Calculated properties

Formula; Case; Theory; Remark; Result
a-Ga-Zn-O (cation ratio Ga:Zn = 1:5); "Zn atom (bonded to 4 O; 3.43 Å from the defect) at an O vacancy holding one H (charge +1; as H on metal; the missing O was bonded to 4 Zn; nearest metals Zn at 1.8 Å, Zn at 1.9 Å, Zn at 2.6 Å, Zn at 2.7 Å and Zn at 3.1 Å)"; r²SCAN; "such values missed their lab check; a learned potential made the glass"; "quadrupole coupling C_Q of ⁶⁷Zn -12.7 MHz; field-gradient asymmetry η 0.88"
a-In-Zn-O (cation ratio In:Zn = 1:1); "Zn atom (bonded to 4 O; 2.43 Å from the defect) at an O vacancy with one H 2.3 Å away (charge -1; as H on metal; the missing O was bonded to 1 In and 3 Zn; the metals nearest to the vacant site are In at 1.5 Å, Zn at 1.7 Å, Zn at 1.9 Å, Zn at 2.4 Å and Zn at 3.4 Å)"; r²SCAN; "such values missed their lab check; a learned potential made the glass; it may ionize in a larger cell; metals trap two of the electrons, and in HSE06 such forms are almost never as stable as charge +1"; "quadrupole coupling C_Q of ⁶⁷Zn 17.3 MHz; field-gradient asymmetry η 0.87"
a-In-Zn-O (cation ratio In:Zn = 1:5); "Zn atom (neighbours O at 1.84, 1.86 and 1.93 Å; nearest metal Zn at 2.73 Å; 2.46 Å from the defect) at an O vacancy (charge +2; the missing O was bonded to 1 In and 3 Zn; nearest metals Zn at 2.0 Å, Zn at 2.2 Å, Zn at 2.5 Å, In at 2.6 Å and In at 3.3 Å)"; LAK on r2SCAN geometries; "such values missed their lab check; a learned potential made the glass"; "quadrupole coupling C_Q of ⁶⁷Zn 56.1 MHz; field-gradient asymmetry η 0.45"
non-crystalline In–Ga–Zn oxide with [In]:[Ga]:[Zn] = 1:3:2; "Zn atom (bonded to 4 O; 2.82 Å from the defect) at interstitial H (charge -1; as a hydroxyl; nearest metals Zn at 2.4 Å, Zn at 2.4 Å, Zn at 2.4 Å, Ga at 2.6 Å and In at 2.7 Å)"; HSE06 on r2SCAN geometries; "such values missed their lab check; a learned potential made the glass; metals trap two of the electrons, and in HSE06 such forms are almost never as stable as charge +1; includes a lasting rearrangement of the glass"; quadrupole coupling C_Q of ⁶⁷Zn 9.0 MHz
non-crystalline InGaZnO4 formed by cooling at 3 kelvin per picosecond; "Zn atom (neighbours O at 1.99, 2.00 and 2.13 Å; H at 1.65 Å; nearest metal Zn at 2.64 Å; 1.65 Å from the defect) at an O vacancy holding one H (charge -1; as H on metal; the missing O was bonded to 2 Ga and 2 Zn; nearest metals Ga at 1.6 Å, Zn at 1.7 Å, Zn at 2.0 Å, Ga at 2.5 Å and Zn at 3.4 Å)"; r²SCAN; "such values missed their lab check; a learned potential made the glass; it may ionize in a larger cell; metals trap two of the electrons, and in HSE06 such forms are almost never as stable as charge +1"; "quadrupole coupling C_Q of ⁶⁷Zn 14.6 MHz; field-gradient asymmetry η 0.56"
a-Ga-Zn-O (cation ratio Ga:Zn = 2:1); "Zn atom (bonded to 3 O; to 4 O without the defect; 2.57 Å from the defect) at an O vacancy with one H 2.8 Å away (charge -1; as H on metal; the missing O was bonded to 2 Ga and 1 Zn; the metals nearest to the vacant site are Ga at 1.5 Å, Ga at 1.5 Å, Zn at 2.6 Å, Ga at 3.5 Å and Zn at 3.5 Å)"; HSE06 on r2SCAN geometries; "such values missed their lab check; a learned potential made the glass; metals trap two of the electrons"; quadrupole coupling C_Q of ⁶⁷Zn 51.9 MHz
non-crystalline In–Ga–Zn oxide with [In]:[Ga]:[Zn] = 4:2:3; "Zn atom (bonded to 4 O; 3.64 Å from the defect) at an O vacancy (charge 0; the missing O was bonded to 1 In, 1 Ga and 1 Zn; nearest metals Ga at 1.7 Å, Zn at 1.9 Å, In at 2.4 Å, Zn at 3.0 Å and Zn at 3.5 Å)"; LAK on r2SCAN geometries; "such values missed their lab check; a learned potential made the glass"; quadrupole coupling C_Q of ⁶⁷Zn 27.1 MHz
non-crystalline In–Ga–Zn oxide with [In]:[Ga]:[Zn] = 5:1:6; "Zn atom (bonded to 4 O; 2.58 Å from the defect) at interstitial H (charge -1; as a hydroxyl; nearest metals Zn at 2.6 Å, In at 2.7 Å, Ga at 2.8 Å, In at 2.9 Å and In at 2.9 Å)"; r²SCAN; "such values missed their lab check; a learned potential made the glass; it may ionize in a larger cell; metals trap two of the electrons, and in HSE06 such forms are almost never as stable as charge +1"; "quadrupole coupling C_Q of ⁶⁷Zn -19.2 MHz; field-gradient asymmetry η 0.79"
a-Ga-Zn-O (cation ratio Ga:Zn = 1:1); "Zn atom (neighbours O at 1.95, 2.00 and 2.00 Å; H at 1.73 Å; nearest metal Ga at 2.93 Å; 1.73 Å from the defect) at an O vacancy holding one H (charge +1; as H on metal; the missing O was bonded to 1 Ga and 3 Zn; nearest metals Zn at 1.7 Å, Zn at 2.0 Å, Ga at 2.1 Å, Zn at 2.9 Å and Ga at 3.4 Å)"; HSE06 on r2SCAN geometries; "such values missed their lab check; a learned potential made the glass"; "quadrupole coupling C_Q of ⁶⁷Zn 25.1 MHz; field-gradient asymmetry η 0.47"
non-crystalline In–Ga–Zn oxide with [In]:[Ga]:[Zn] = 10:1:1; "Zn atom (bonded to 4 O; 2.40 Å from the defect) at interstitial H (charge -1; as a hydroxyl; nearest metals In at 2.3 Å, Zn at 2.4 Å, In at 2.5 Å, In at 2.7 Å and In at 2.9 Å)"; LAK on r2SCAN geometries; "such values missed their lab check; a learned potential made the glass; it may ionize in a larger cell; metals trap two of the electrons, and in HSE06 such forms are almost never as stable as charge +1; includes a lasting rearrangement of the glass"; quadrupole coupling C_Q of ⁶⁷Zn 31.2 MHz
amorphous In-Zn oxide (In:Zn = 2:1); "Zn atom (bonded to 4 O; 2.32 Å from the defect) at interstitial H (charge -1; as H on metal; nearest metals Zn at 2.0 Å, In at 2.0 Å, Zn at 2.0 Å, Zn at 2.3 Å and Zn at 3.1 Å)"; r²SCAN; "such values missed their lab check; a learned potential made the glass; it may ionize in a larger cell; usually not the lowest form at this charge"; "quadrupole coupling C_Q of ⁶⁷Zn 34.2 MHz; field-gradient asymmetry η 0.47"
amorphous In-Zn oxide (In:Zn = 1:2); "Zn atom (bonded to 4 O; to 5 O without the defect; 3.02 Å from the defect) at interstitial H (charge -1; as a hydroxyl; nearest metals Zn at 2.4 Å, Zn at 2.5 Å, In at 2.9 Å, Zn at 3.0 Å and In at 3.1 Å)"; LAK on r2SCAN geometries; "such values missed their lab check; a learned potential made the glass; it may ionize in a larger cell; metals trap two of the electrons, and in HSE06 such forms are almost never as stable as charge +1; includes a lasting rearrangement of the glass"; quadrupole coupling C_Q of ⁶⁷Zn 29.2 MHz
amorphous In-Ga-Zn oxide (In:Ga:Zn = 1:2:1); Zn atom (bonded to 4 O at 1.95 to 2.07 Å), defect-free, quenched sample 5; HSE06 on r2SCAN geometries; "such values missed their lab check; a learned potential made the glass"; quadrupole coupling C_Q of ⁶⁷Zn -21.6 MHz
amorphous In-Ga-Zn oxide (In:Ga:Zn = 1:1:4); "Zn atom (bonded to 4 O; 2.48 Å from the defect) (the lower in coupling of 2 such) at interstitial H (charge -1; as a hydroxyl; nearest metals Zn at 2.5 Å, Zn at 2.5 Å, Zn at 2.5 Å, Zn at 2.8 Å and Ga at 3.2 Å)"; LAK on r2SCAN geometries; "such values missed their lab check; a learned potential made the glass; it may ionize in a larger cell; metals trap two of the electrons, and in HSE06 such forms are almost never as stable as charge +1"; quadrupole coupling C_Q of ⁶⁷Zn -16.3 MHz
non-crystalline In–Ga–Zn oxide with [In]:[Ga]:[Zn] = 1:1:2; "Zn atom (bonded to 4 O; 2.54 Å from the defect) at interstitial H (charge +1; as a hydroxyl; nearest metals Ga at 2.4 Å, Zn at 2.5 Å, Ga at 2.7 Å, Zn at 2.8 Å and In at 2.9 Å)"; r²SCAN; "such values missed their lab check; a learned potential made the glass"; "quadrupole coupling C_Q of ⁶⁷Zn 18.9 MHz; field-gradient asymmetry η 0.56"
a-In-Zn-O (cation ratio In:Zn = 1:3); "Zn atom (bonded to 3 O; to 4 O without the defect; 2.78 Å from the defect) at an O vacancy (charge 0; the missing O was bonded to 1 In and 3 Zn; nearest metals Zn at 1.8 Å, Zn at 1.9 Å, In at 2.2 Å, Zn at 2.8 Å and Zn at 3.4 Å)"; HSE06 on r2SCAN geometries; "such values missed their lab check; a learned potential made the glass"; quadrupole coupling C_Q of ⁶⁷Zn 54.5 MHz
amorphous In-Ga-Zn oxide (In:Ga:Zn = 5:1:3); "Zn atom (bonded to 4 O; 3.58 Å from the defect) at an O vacancy holding one H (charge -1; as H on metal; the missing O was bonded to 2 In, 1 Ga and 1 Zn; nearest metals Ga at 1.8 Å, In at 2.1 Å, In at 2.2 Å, Zn at 2.2 Å and In at 3.5 Å)"; HSE06 on r2SCAN geometries; "such values missed their lab check; a learned potential made the glass; it may ionize in a larger cell; metals trap two of the electrons, and in HSE06 such forms are almost never as stable as charge +1; the sign means little, as η is near 1"; quadrupole coupling C_Q of ⁶⁷Zn -24.0 MHz
non-crystalline In–Ga–Zn oxide with [In]:[Ga]:[Zn] = 2:3:1; Zn atom (bonded to 4 O at 1.91 to 2.04 Å), quenched, defect-free, sample ID 4; r²SCAN; "such values missed their lab check; a learned potential made the glass"; "quadrupole coupling C_Q of ⁶⁷Zn 20.2 MHz; field-gradient asymmetry η 0.44"
a-Ga-Zn-O (cation ratio Ga:Zn = 1:2); "Zn atom (bonded to 5 O; 3.64 Å from the defect) at an O vacancy holding one H (charge -1; as H on metal; the missing O was bonded to 1 Ga and 3 Zn; nearest metals Zn at 1.7 Å, Ga at 1.9 Å, Zn at 1.9 Å, Zn at 2.0 Å and Zn at 3.5 Å)"; HSE06 on r2SCAN geometries; "such values missed their lab check; a learned potential made the glass; it may ionize in a larger cell; metals trap two of the electrons, and in HSE06 such forms are almost never as stable as charge +1"; quadrupole coupling C_Q of ⁶⁷Zn 16.6 MHz
non-crystalline In–Ga–Zn oxide with [In]:[Ga]:[Zn] = 3:2:1; "Zn atom (bonded to 4 O; 2.96 Å from the defect) at interstitial H (charge -1; as H on metal; nearest metals In at 1.8 Å, Ga at 2.4 Å, Ga at 2.9 Å, In at 2.9 Å and Zn at 3.0 Å)"; r²SCAN; "such values missed their lab check; a learned potential made the glass; usually not the lowest form at this charge"; "quadrupole coupling C_Q of ⁶⁷Zn 22.9 MHz; field-gradient asymmetry η 0.67"
non-crystalline In–Ga–Zn oxide with [In]:[Ga]:[Zn] = 2:1:3; "Zn atom (bonded to 4 O; 3.85 Å from the defect) at an O vacancy holding two H (charge 0; as two H on metals; the missing O was bonded to 3 In and 1 Zn; nearest metals In at 2.0 Å, Zn at 2.3 Å, In at 2.5 Å, In at 2.5 Å and Zn at 2.6 Å)"; LAK on r2SCAN geometries; "such values missed their lab check; a learned potential made the glass"; quadrupole coupling C_Q of ⁶⁷Zn -18.1 MHz
amorphous In-Ga-Zn oxide (In:Ga:Zn = 2:1:2); "Zn atom (bonded to 4 O; 3.85 Å from the defect) at an O vacancy holding one H (charge +1; as H on metal; the missing O was bonded to 2 In and 1 Zn; nearest metals In at 2.0 Å, Zn at 2.1 Å, In at 2.1 Å, Zn at 2.9 Å and Ga at 3.6 Å)"; r²SCAN; "such values missed their lab check; a learned potential made the glass"; "quadrupole coupling C_Q of ⁶⁷Zn -18.3 MHz; field-gradient asymmetry η 0.40"
non-crystalline In–Ga–Zn oxide with [In]:[Ga]:[Zn] = 1:3:6; "Zn atom (bonded to 4 O; 2.75 Å from the defect) at an O vacancy (charge +2; the missing O was bonded to 1 Ga and 3 Zn; nearest metals Ga at 2.0 Å, Zn at 2.1 Å, Zn at 2.7 Å, Zn at 2.8 Å and Ga at 3.4 Å)"; LAK on r2SCAN geometries; "such values missed their lab check; a learned potential made the glass"; quadrupole coupling C_Q of ⁶⁷Zn 41.5 MHz
non-crystalline In–Ga–Zn oxide with [In]:[Ga]:[Zn] = 2:1:1; "Zn atom (bonded to 5 O; 3.70 Å from the defect) at an O vacancy with one H 2.1 Å away (charge -1; as H on metal; the missing O was bonded to 2 In and 1 Ga; the metals nearest to the vacant site are Ga at 1.5 Å, In at 1.7 Å, In at 2.3 Å, Ga at 3.8 Å and In at 3.9 Å)"; HSE06 on r2SCAN geometries; "such values missed their lab check; a learned potential made the glass; metals trap two of the electrons, and in HSE06 such forms are almost never as stable as charge +1"; quadrupole coupling C_Q of ⁶⁷Zn -11.0 MHz
non-crystalline In–Ga–Zn oxide with [In]:[Ga]:[Zn] = 4:1:1; "Zn atom (bonded to 4 O; 2.02 Å from the defect) at an O vacancy holding one H (charge -1; as H on metal; the missing O was bonded to 2 In, 1 Ga and 1 Zn; nearest metals Zn at 2.0 Å, In at 2.2 Å, In at 2.3 Å, Ga at 2.5 Å and Ga at 3.3 Å)"; r²SCAN; "such values missed their lab check; a learned potential made the glass; it may ionize in a larger cell; metals trap two of the electrons, and in HSE06 such forms are almost never as stable as charge +1"; "quadrupole coupling C_Q of ⁶⁷Zn -31.7 MHz; field-gradient asymmetry η 0.69"
non-crystalline In–Ga–Zn oxide with [In]:[Ga]:[Zn] = 3:1:2; "Zn atom (bonded to 4 O and 1 H; to 4 O without the defect; 1.99 Å from the defect) at an O vacancy with one H 2.8 Å away (charge -1; as H on metal; the missing O was bonded to 1 In, 1 Ga and 2 Zn; the metals nearest to the vacant site are Ga at 1.5 Å, In at 1.8 Å, Zn at 2.7 Å, Zn at 2.9 Å and Zn at 3.0 Å)"; LAK on r2SCAN geometries; "such values missed their lab check; a learned potential made the glass; it may ionize in a larger cell; metals trap two of the electrons, and in HSE06 such forms are almost never as stable as charge +1; the sign means little, as η is near 1"; quadrupole coupling C_Q of ⁶⁷Zn 10.1 MHz